Simulation summary

the aqueous conversion of [Sc(C4H4O6)(H2O)4]⁺ (pentagonal bipyramidal, singlet, ligand bound by 1 alcohol OH and 2 carboxyl O, protonated at alcohol O and coordinated alcohol O) to [Sc(C4H4O6)(H2O)5]⁺ (square antiprismatic, singlet, ligand bound by 1 alcohol OH and 2 carboxyl O, protonated at alcohol O and coordinated alcohol O) (balanced by liquid water; ligand, in any protonation state: L-tartrate) was studied in ωB97M-V/SMD//B3LYP-D4 with no outer waters (remark: not checked against measurements), where its standard Gibbs energy change at 25 °C equals 13.6 kJ/mol.
Within HSE06 on r²SCAN geometries, a Ga atom (bonded to 4 O; 3.07 Å from the defect) at interstitial H (charge -1; as H on metal; nearest metals Ga at 1.7 Å, Zn at 1.7 Å, Zn at 2.8 Å, Ga at 3.1 Å and Zn at 3.2 Å) in glassy InGaZnO4 (remark: such values missed their lab check; a learned potential made the glass; usually not the lowest form at this charge) is found to have a quadrupole coupling C_Q of ⁷¹Ga of 18.8 MHz.
Within transition-state theory on optB88-vdW//r²SCAN+rVV10, the reaction [C2H5O]* + Mo(CO)6 → [C2H5O]Mo(CO)5* + CO at a full inhibitor layer of ethanol (bound by EtOH → C2H5O* + ½ H2; 6.7 per nm²) on bare W(110) (1.48 nm² cell, gas at 10 Pa) (remark: not checked against measurements; from a constrained structure, not a true saddle; with estimated vibrations) is found to have a log10 of the rate constant of the reaction from the adsorbed state in s⁻¹ (250 °C) of -37.0.
polar orthorhombic (Pca21) Hf0.5Zr0.5O2 with Ti on 6.25% of the cation sites (clamped to the polar phase's (111) plane at -2% biaxial strain, in its own lowest orientation, one quasi-random Hf15Zr15Ti2O64 cell) was studied in r²SCAN+rVV10 (remark: not checked against measurements), where its shortest edge of the pseudocubic cell equals 4.992 Å, its middle edge of the pseudocubic cell equals 5.007 Å and its longest edge of the pseudocubic cell equals 5.193 Å.
the formation of SiIOC(CH3)(CHC(CH3)(O))* and I* from SiI2OC(CH3)(CHC(CH3)(O))* on MnP-structured RhSi(011) terminated by Si atoms (axes chosen so that b < a < c) was studied in harmonic transition-state theory on r²SCAN+rVV10//rev-vdW-DF2 (remark: the same calculation in rev-vdW-DF2 missed its lab check on barriers; the barrier may be too low, as DFT didn't follow the whole path), where its log10 of the forward rate constant in s⁻¹ (200 °C) equals 7.2, its log10 of the forward rate constant in s⁻¹ (300 °C) equals 8.1, its log10 of the forward rate constant in s⁻¹ (400 °C) equals 8.8 and its log10 of the backward rate constant in s⁻¹ (300 °C, per site at unit coverages) equals 4.0.
Si substituting for Co at the coincidence interface of B20 CoSi(001) with bcc Ta(110) (substituting for Co 1.0 Å from the interface plane, one antisite atom per 1.15 nm², matched at 6:15 surface cells, rotated by 1°, Ta strained by 2.7% and -3.2%) was studied in r²SCAN (remark: not checked against measurements; an idealized interface, with no sites tried inside the Ta; the host has moments that may be an artifact; the interface was relaxed in a higher electronic state), where its segregation energy from a substitutional site in bulk CoSi (negative if bound) equals -1.81 eV.
a single Mo adatom on the Cu(100) surface alloy with 25 at.% Zr in the outermost layer was studied in GGA-PBEsol (remark: not checked against measurements; the adatom is metastable, as it's lower once it enters or rearranges the surface; functionals disagree on its spin; the added element's arrangement is assumed), where its hopping diffusion barrier in the easiest direction equals 0.294 eV and its barrier for exchange with a surface atom equals 0.003 eV.
Within r²SCAN+rVV10, a Cl atom (bonded to Hf, and to Ir of the surface; one of 2 alike) of intact adsorbed HfCl4 on p(2×2)-O/Ir(111) (0.25 ML, fcc hollow) (surface concentration Γ = 0.98 nm⁻²) is found to have a bond length Cl-Hf of 2.54 Å, a bond length Cl-Ir (to the surface) of 2.44 Å and a height above the adsorbate-free surface's top heavy atom of 1.2 Å.
a free-standing (001) slab of monoclinic (P21/c) HfO2 with 6 cation layers (2×1 cell, bare, doped with 2 La for Hf and 1 O vacancy per 53 Å² cell, dopants in the second cation layer) was studied in PBEsol on r²SCAN+rVV10 geometries (remark: the same calculation in r2SCAN+rVV10 missed its lab check; the doped film is only metastable with the dopants in the middle), where its segregation energy from the film's middle (negative if favorable) equals -0.407 eV per La.
dimethylaluminium chloride adsorbed on Ge(100)-(2×1) terminated by one Cl on each dimer atom (molecular adsorption, coverage 0.78 nm⁻²) was studied in HSE06-D3//r²SCAN+rVV10 (remark: not checked against measurements; counts from the monomer, though the vapour can be largely dimers; at best metastable, as a reacted form is lower in r2SCAN+rVV10), where its adsorption energy (negative if bound) equals -0.69 eV.
Within LAK ΔSCF on r²SCAN geometries, a Hf atom (bonded to 7 O at 2.04 to 2.40 Å; 3.0 Å into the orthorhombic Hf0.5Zr0.5O2 from the electrode's outer plane that the polarization points away from) in a stack of o-phase Hf0.5Zr0.5O2 with W(001) top and bottom electrodes and 6.0 added O per nm² (remark: atoms' shifts narrowly missed their lab check; one small model of the interface; the stack has a lower, rebuilt form; the oxide's binding energies are probably too high) is found to have a difference of the Hf 4f binding energy from that of gaseous HfF4 (the solid's counted from the Fermi level, and the gas's from the vacuum level) of -8.55 eV.
Within HSE06 ΔSCF, a Ge atom (bonded to 2 O at 1.76 to 1.79 Å and 2 Ge at 2.44 to 2.54 Å; 0.5 Å into the amorphous GeO2 from the interface) in a stack of GeO2 on (001) germanium (model 2) (remark: atoms' shifts narrowly missed their lab check; one small model of the interface; includes this model's interface dipole) is found to have a core-level Ge 2p binding-energy shift (relative to the mean line inside the Ge) of 0.82 eV.
Au(Al) in cubic Al (Fm-3m, No. 225) was studied in r²SCAN, where its relaxation volume (216-site supercell) equals 0.6 Å³ and its distance from the defect atom to the nearest Al atom equals 2.84 Å.
Within r²SCAN, V on Al's site in zinc-blende AlAs (F-43m) (neutral, 2 unpaired electrons) is found to have a distance from V to As (the 4 nearest As) of 2.48 Å and a stretching force constant between V and As (the 4 nearest As) of 6.7 eV/Å².
Within RPBE//rev-vdW-DF2, the surface reaction CHCHCCHCH(a) → CHCHC(a) + C2H2(a) over Si-terminated PtSi(011) (axes b < a < c) is found to have an activation barrier from the adsorbed reactant of 2.75 eV.
An O atom (bonded to 2 In and 1 Ga at 1.83 to 2.10 Å) in amorphous In-Ga oxide (In:Ga = 1:1) (defect-free, quenched sample 4) was studied in r²SCAN (remark: such values missed their lab check; a learned potential made the glass), where its quadrupole coupling C_Q of ¹⁷O equals 4.92 MHz and its field-gradient asymmetry η equals 0.59.
Within r²SCAN+rVV10//rev-vdW-DF2, the step in which adsorbed CH3OH and adsorbed Br react to give adsorbed CH3O and adsorbed HBr on Mo(321) (remark: not checked against measurements) is found to have a reaction energy (each species adsorbed separately) of 1.12 eV.
Va(Ga)-mediated Si(Ga) diffusion in β-Ga2O3 (C2/m, No. 12) (path: the lowest for long-range travel within one plane, charge -2) was studied in HSE06 (remark: depends on the cell's size; not checked against measurements), where its migration barrier equals 3.28 eV.
Within r²SCAN+rVV10, anatase TiO2 with 1 Lu for Ti and 1 F for O in 8 formula units (lowest arrangement found, stress-free, space group Cmm2, the ideal anatase cell's axes a ≤ b) (remark: this method missed its lab check; the cell is polar, so this may be a frozen ferroelectric's response) is found to have a soft-mode frequency along a of 253 cm-1, a soft-mode frequency along b of 51 cm-1, a soft-mode frequency along c of 353 cm-1, a soft-mode share of the ionic permittivity along a of 0.28, a soft-mode share of the ionic permittivity along b of 0.25 and a soft-mode share of the ionic permittivity along c of 0.54.
the oxidation of the Si–Si bond in the silicon cluster model SiH(SiH3)2-SiH3 by HO2⁻ in aqueous solution (stepwise oxidation mechanism, 3 additional explicit waters, etchant concentration 1 mol/L) was studied in ωB97M-V/SMD//B3LYP-D4 (remark: this method missed its lab check), where its electronic energy of the reactant complex relative to the separated reactants equals -34.1 kJ/mol, its electronic energy of the first transition state relative to the separated reactants (Si-O forms) equals -26.6 kJ/mol, its electronic energy of the intermediate relative to the separated reactants (with the bond whole) equals -42.7 kJ/mol, its electronic energy of the second transition state relative to the separated reactants (Si-O forms, Si-Si breaks, O-O breaks and H transfer) equals -12.6 kJ/mol and its electronic energy of the product complex relative to the separated reactants equals -538.5 kJ/mol.
Within RPBE, Cr(Ti) in rock salt TiN (remark: not checked against measurements) is found to have a relaxation volume of -1.4 Å³, a local moment on the solute of 2.1 μB, a change in the total moment from the defect of 1.8 μB, a slope of the formation energy with tensile biaxial strain in the (001) plane of 35 meV/% and a slope of the formation energy with tensile strain under uniaxial stress along [100] of 14 meV/%.
Within r²SCAN+rVV10, w-GaN:La with La at 16.7% of cation sites ((0001) film, εxx = εyy = -1%, single SQS cell (Ga40La8N48)) is found to have a volume per cation site of 25.01 Å³, a c/a ratio of 1.637, a mean internal parameter u of 0.3769 and a mean in-plane stress (positive if tensile) of -3.2 GPa.
the splitting of a free SiCl2 molecule into neutral SiCl and Cl fragments was studied in r²SCAN-D4//ωB97X-D3(BJ) (remark: not checked against measurements), where its bond dissociation energy at 0 K equals 4.43 eV.
Within HSE06-D3(BJ)//r²SCAN+rVV10, the reaction Cl* + H* → HCl(g) (recombinative desorption) at neighbouring atoms of two dimers in one row (Ge-Cl and Ge-H) on otherwise H-covered Si(001)-2×1, with its top two layers of Ge (2.36 nm² cell) (remark: r2SCAN+rVV10 missed its lab check on barriers; the saddle may be that of another motion) is found to have an activation barrier of 2.04 eV, a reverse barrier (from the adsorbed products) of 0.01 eV and an overall barrier (largest rise from any state to a later one, desorption included) of 2.41 eV.